{"formula": "intermetallic Ba2Pd2Ga3", "sg": "C2/m", "xc": "r²SCAN", "ε_2^inter(3 eV)": 9.8, "ε_2^inter(5 eV)": 4.8}
{"formula": "LaRh6Si4 (lanthanum rhodium silicide)", "sg": "P-6m2", "xc": "r²SCAN", "ε_2^inter(3 eV)": 15, "ε_2^inter(5 eV)": 8.4}
{"formula": "TlBi2InO6 (thallium bismuth indium oxide)", "sg": "R3", "xc": "r²SCAN", "Bi 6p electron count per atom (filled states)": 1.3, "normalized first moment of the occupied Bi 6p projected density of states about the VBM [eV]": -3.24, "In 5s electron count per atom (filled states)": 0.6, "normalized first moment of the occupied In 5s projected density of states about the VBM [eV]": -4.79, "In 5p electron count per atom (filled states)": 0.7, "normalized first moment of the occupied In 5p projected density of states about the VBM [eV]": -3.23}
{"formula": "PmB3H12", "sg": "Fm-3c", "xc": "r²SCAN", "remark": "4f levels left out", "calculated band-gap energy [eV]": 5.00}